* reaction AlCpCl2* → AlCl2* + (Cp)* on Al-terminated γ-TiAl(110): harmonic transition-state theory on RPBE//rev-vdW-DF2 log10 of the forward rate constant in s⁻¹ (200 °C) 8.8, log10 of the forward rate constant in s⁻¹ (300 °C) 9.5, log10 of the forward rate constant in s⁻¹ (400 °C) 10.0, log10 of the backward rate constant in s⁻¹ (300 °C, per site at unit coverages) 8.4, log10 of the reaction probability per collision from the gas (300 °C) -1.3
* aluminum, vanadium substitutional complexed with a single vacancy, in the most stable geometry along its diffusion pathway: DFT-PBEsol local moment on the solute 0.0 μB, change in the total moment from the defect 0.0 μB
* Cl substituting for Al at the Σ9 (221)[1-10] symmetric tilt grain boundary in CsCl-type NiAl, one solute atom per 0.74 nm²: RPBE (remark: not checked against measurements) segregation energy from a substitutional site in bulk NiAl (negative if bound) (most stable site) -1.50 eV
* initially bare a-InGaZnO4 with 0.9 HBr adsorbed per nm², 1.16 nm² slab cell: RPBE//r2SCAN+rVV10 (remark: one patch of a glass that a learned potential made) shift of the vacuum level from the unmodified surface (against the potential deep in the slab) -0.11 eV
* clean (110) facet of Mo, reaction [C4H9O3P]H* + Mo(NtBu)2(NMe2)2 → [C4H9O3P]Mo(NtBu)2(NMe2)* + HNMe2 (Mo(NtBu)2(NMe2)2 = bis(tert-butylimido)bis(dimethylamido)molybdenum) at a full inhibitor layer of butylphosphonic acid (bound by BuPO3H2 → PC4H10O3* + ½ H2; 5.9 per nm²), surface cell area 1.54 nm², p = 10 Pa: transition-state theory on rev-vdW-DF2//r2SCAN+rVV10 (remark: not checked against measurements; from a constrained structure, not a true saddle; with estimated vibrations) log10 of the rate constant of the reaction from the adsorbed state in s⁻¹ (250 °C) -51.8
* amorphous phase of In-Ga-Zn-O with 10:1:1 cation stoichiometry, Ga atom (bonded to 4 O; 2.69 Å from the defect) at interstitial H (charge +1; as a hydroxyl; nearest metals In at 2.6 Å, In at 2.6 Å, Ga at 2.7 Å, In at 3.1 Å and Zn at 3.2 Å): DFT-r2SCAN (remark: not checked against measurements; a learned potential made the glass; without the cell's charged background, about 0.2 eV higher per unit of positive charge; with the core hole its sign may differ) initial-state Ga 1s binding-energy shift (relative to its element's mean in the defect-free film) -0.04 eV, initial-state Ga 1s binding-energy shift (relative to the same atom without the defect) 0.11 eV
* Cu2O(100) with a bridging OH density of 5.6 nm⁻², as a model of the native oxide on Cu, reaction C3H9Si* + H2O → C3H10OSi + H* at a full inhibitor layer of (dimethylamino)trimethylsilane (bound by SiMe3(NMe2) + H* → SiC3H9* + C2H7N; 2.8 per nm²), in-plane cell area 1.43 nm²: optB88-vdW//r2SCAN+rVV10 (remark: r2SCAN+rVV10 missed its lab check on layers' densities and losses) activation barrier (from the adsorbed state) 1.27 eV, transition-state energy (relative to the separated reactants) 1.11 eV, reaction energy (from the separated reactants to the adsorbed products) -0.33 eV, reaction energy (from the separated reactants to the separated products) 0.61 eV, desorption energy of the gaseous product 0.94 eV
* amorphous SiO2 surface bearing 4.1 OH groups per nm², MoO2Cl2 adsorbed on a full inhibitor layer of 2,2,6,6-tetramethyl-3,5-heptanedione (enol) (bound by Hthd + OH* → C11H19O2* + H2O; 1.4 per nm²), in-plane cell area 1.45 nm²: transition-state theory on optB88-vdW//r2SCAN+rVV10 (remark: not checked against measurements; one patch of a glass that a learned potential made; the reference layer relaxed to a lower form; the slab has a lower form; with estimated vibrations) Arrhenius activation energy of molecular desorption (400 °C) 0.67 eV, log10 of the rate constant of molecular desorption in s⁻¹ (250 °C) 11.1, log10 of the rate constant of molecular desorption in s⁻¹ (400 °C) 12.6
* bare α-Al2O3(0001), gain peak (mostly the antisymmetric deformation of CH3 bonded to Si; the lower in wavenumber of 2 such) in the infrared difference spectrum (after less before, reacting groups only, field normal to the surface, 20 cm-1 line width) of the step SiMe3(NMe2) → SiMe3* + NMe2*, 1.4 nm² cell: r2SCAN+rVV10 (remark: not checked against measurements; the product may have lower forms) infrared intensity gained (per cell, as that of one line of the same height) 2.4 km/mol
* reaction cyclo[C(CH3)CH2CH2CHCH]* → MeCpH* + H* on Rh(211), MeCpH: 1-methylcyclopentadiene: RPBE//rev-vdW-DF2 activation barrier from the adsorbed reactant 0.34 eV
* O vacancy near the interface of an amorphous SiO2 layer on a MoS2 monolayer, 2.5 Å into the amorphous SiO2 from interface 1, total charge 0, reaction: Si-Si + H2O → Si-OH + H-Si: HISS (remark: one path at one site in one model; not checked against measurements) energy of the transition state relative to the neutral site alone and H2O in the gas 0.85 eV, energy of the final state relative to the neutral site alone and H2O in the gas -2.72 eV
* gaseous SiH2(CF3)⁺, singlet, rearranged, cation of: dihydrido(trifluoromethyl)silicon: ωB97X-D3(BJ) Hirshfeld charge on the Si atom 0.61 e, Hirshfeld charge on each H atom 0.00 e
* ruthenium monosilicide [Pm-3m], freestanding (110) thin film (t = 0.82 nm), [1-10] transport, 4 ML slab, 300 K: DFT-r2SCAN (remark: not checked against measurements) ballistic conductance per width (Fermi level shifted by -0.2 eV) 6.75 G₀/nm, ballistic conductance per width (Fermi level shifted by -0.1 eV) 6.79 G₀/nm, ballistic conductance per width (Fermi level shifted by +0.1 eV) 6.27 G₀/nm, ballistic conductance per width (Fermi level shifted by +0.2 eV) 5.96 G₀/nm
* ordered Hf0.5Zr0.5O2 [Cmmm], bismuth incorporated on the hafnium sublattice (Bi_Hf): DFT-r2SCAN distance from the Bi atom to its nearest neighbour, O (charge +1) 2.10 Å, displacement of the Bi atom from the lattice site (charge +1) 0.00 Å
* wurtzite AlN alloyed with Ca and Ti at 16.7% and 16.7% of the cation sites, respectively, (0001) layer biaxially strained by -1%, one Al32Ca8Ti8N48 quasirandom cell, no configurational averaging: DFT-PBEsol (remark: not checked against measurements) static permittivity perpendicular to c (at fixed strain) 10.71, static permittivity along c (at fixed strain) 13.26
* electron-impact ion-pair formation from gas-phase PI3 giving PI2⁺ and I⁻: B2GP-PLYP-D3(BJ)//ωB97X-D3(BJ) (remark: not checked against measurements) thermochemical threshold energy at 0 K 7.00 eV
* a single Cu adatom on Co(0001) with Ag in a quarter of its top layer: transition-state theory on RPBE (remark: not checked against measurements; the added element's arrangement is assumed) rate per path of hopping in the easiest direction (25 °C) 470000 s⁻¹, rate per path of hopping in the easiest direction (100 °C) 1e+07 s⁻¹, rate per path of hopping in the easiest direction (250 °C) 3.4e+08 s⁻¹, rate per path of hopping in the easiest direction (400 °C) 2.4e+09 s⁻¹
* Pca2₁ HfO2 with Si on 3.12% and Ti on 3.12% of the cation sites, 0 GPa, Hf30SiTiO64 quasirandom supercell, single configuration, single domain, 1-axis on the long axis, 3-axis on the polarization vector as defined from cubic fluorite: r2SCAN+rVV10 (remark: not checked against measurements) piezoelectric constant e33 -1.79 C/m², piezoelectric constant e31 -2.76 C/m², piezoelectric constant e32 -1.89 C/m², piezoelectric constant e15 -0.58 C/m², piezoelectric constant e24 0.77 C/m²
* bare Ru(0001) vs. a-Ta2O5 (4.7 OH/nm²), initial uptake of tricarbonyl(trimethylenemethane)ruthenium after the inhibitor acetylacetone (enol) (100 Pa; a full layer wherever it stays), p_precursor = 10 Pa: transition-state theory on optB88-vdW//r2SCAN+rVV10 (no better than guessing on published processes) (remark: r2SCAN+rVV10 missed its lab check on sticking probabilities; first steps on ideal surfaces, not a film's selectivity; one patch of a glass that a learned potential made; the limits are for a further step that takes 1 s or no time; the slab has a lower form; this approach missed its lab check on selectivity; uptake on Ru(0001) is rough) lower limit of log10 of the uptake rate on Ru(0001) over that on Ta2O5 (150 °C) 7.0, upper limit of log10 of the uptake rate on Ru(0001) over that on Ta2O5 (150 °C) 8.6
* reaction TeCl(SH)(g) → TeCl(g) + SH(g): B2GP-PLYP-D3(BJ)//ωB97X-D3(BJ) (remark: not checked against measurements) bond dissociation energy at 0 K 2.18 eV
* a Si dangling bond (backed by two Si and one O) near the interface of HfO2/SiO2 on Si(001), 0.6 Å into the Si from interface 1, the upper (001) face of Si against SiO2, total charge 0, reaction: Si-H + HF → Si-F + H2: r2SCAN + transition-state theory with a kT/h prefactor (remark: one path at one site in one model; not checked against measurements) log10 of the zero-point-corrected forward rate per second (at 125 °C) 4.3, log10 of the zero-point-corrected forward rate per second (at 400 °C) 8.1, log10 of the zero-point-corrected reverse rate per second (at 125 °C) -21.8, log10 of the zero-point-corrected reverse rate per second (at 400 °C) -7.4
* dicobalt hexacarbonyl tert-butylacetylene adsorbed on fluorinated β-Ga2O3(010), with 2.9 terminal F and 8.7 bridging F per nm², associative (non-dissociative) adsorption at 0.73 nm⁻²: r2SCAN+rVV10 (remark: the surface is metastable, as it has a lower form) deformation energy of the surface 0.30 eV, deformation energy of the adsorbate 0.19 eV, interaction energy of the deformed adsorbate and surface -2.00 eV, nonlocal dispersion term of the adsorption energy -0.78 eV
* wurtzite ZnO [P63mc], Pd on Zn's site, net spin 2 μB at charge 0 and 1 μB at charge -1: HISS (remark: this method missed its lab check) transition level above valence band (0/-1) 2.96 eV, transition level below conduction band (0/-1) 0.50 eV
* clean (110) facet of W, reaction [C5H7O2]* + MoOCl4 → Cl* + [C5H7O2]MoOCl3* at a full inhibitor layer of acetylacetone (enol) (bound by Hacac → C5H7O2* + ½ H2; 2.7 per nm²), surface cell area 1.48 nm², p = 10 Pa: transition-state theory on r2SCAN+rVV10 (remark: not checked against measurements; each molecule is taken to wait as the bound ion; from a constrained structure, not a true saddle; other bonds change too; the top may be a constrained point on the way into the layer; with estimated vibrations) log10 of the reverse rate constant in s⁻¹ (400 °C) 10.3
* bixbyite In2O3 [Ia-3], Sr on In's site, S6-symmetric In site, charge -1, no free-carrier scattering, 1e20 defects/cm³: PBEsol (partly with r2SCAN force constants) + T-matrix and Boltzmann transport (remark: the same calculation in r2SCAN missed its lab check on dopants that give free carriers; the defect's scattering is probably a little low) mean phonon-defect scattering rate from the force-constant change alone (0.5 THz) 0.013 ns⁻¹, mean phonon-defect scattering rate from the force-constant change alone (1 THz) 0.23 ns⁻¹, mean phonon-defect scattering rate from the force-constant change alone (1.5 THz) 16 ns⁻¹, mean phonon-defect scattering rate from the force-constant change alone (2 THz) 24 ns⁻¹, mean phonon-defect scattering rate from the force-constant change alone (3 THz) 35 ns⁻¹, mean phonon-defect scattering rate from the force-constant change alone (4 THz) 32 ns⁻¹
* O vacancy holding two H in amorphous In-Zn oxide (In:Zn = 5:1): HSE06 (relaxed in HSE06) (remark: a learned potential made the glass; not checked against measurements; a larger cell would probably lower r2SCAN's barrier at some sites) standard deviation over sites of the lowest single-hop barrier (charge 0, from two H on metals to one H on metal and a hydroxyl) 0.23 eV
* reaction NbCp2* + H* → Nb(Cp)* + CpH* on Si-terminated NbSi2(10-12): harmonic transition-state theory on r2SCAN+rVV10//rev-vdW-DF2 (remark: the same calculation in rev-vdW-DF2 missed its lab check on barriers; a lower path, on which other bonds change too, may exist; the barrier may be far too high, as the path may not begin at the reactant's lowest pose; only an estimate, as no saddle converged) log10 of the forward rate constant in s⁻¹ (200 °C, per site at unit coverages) -5.9, log10 of the forward rate constant in s⁻¹ (300 °C, per site at unit coverages) -2.5, log10 of the forward rate constant in s⁻¹ (400 °C, per site at unit coverages) -0.1, log10 of the backward rate constant in s⁻¹ (300 °C, per site at unit coverages) -11.2
* single gas-phase pair of neutral He and Ba atoms, lowest-energy electronic solution found, vs. two non-interacting atoms: scalar-relativistic r2SCAN (remark: not checked against measurements) interaction energy (0.1 Å apart) 7460.1 eV, interaction energy (0.125 Å apart) 5173.3 eV, interaction energy (0.15 Å apart) 3794.6 eV, interaction energy (0.2 Å apart) 2260.6 eV, interaction energy (0.25 Å apart) 1442.0 eV, interaction energy (0.3 Å apart) 963.1 eV
* RuO4/RuAl(110), clean surface, coverage 1.00 per nm², reacted: split into RuO2 (on Al and Ru) and 2 × O (on Al and Ru), 2 Ru-O bonds opened: rev-vdW-DF2 (remark: the same calculation in r2SCAN+rVV10 missed its lab check; other products may be lower) reactive adsorption energy from the gas (negative if exothermic) -6.47 eV
* gaseous IrCp(PMe3), name: (cyclopentadienyl)(trimethylphosphine)iridium: ωB97M-V//ωB97X-D3(BJ) (remark: not checked against measurements) vertical ionization energy 5.97 eV, adiabatic ionization energy 5.75 eV, vertical electron affinity 0.35 eV, adiabatic electron affinity 0.66 eV, anion vertical detachment energy 0.89 eV
* the reaction cyclo[CH2CH2CHCHCH]* → CpH* + H* on Si/Ti-terminated C54-TiSi2(131) (axes a < b < c): r2SCAN+rVV10//rev-vdW-DF2 (remark: the same calculation in rev-vdW-DF2 missed its lab check) activation barrier from the adsorbed reactant 0.50 eV
* gas-phase dissociation SnH2(NCMe)⁻ (in loosely held pieces) → SnH2⁻ + MeCN, NCMe: acetonitrile: ωB97M-V//ωB97X-D3(BJ) (remark: not checked against measurements) dissociation energy at 0 K 0.47 eV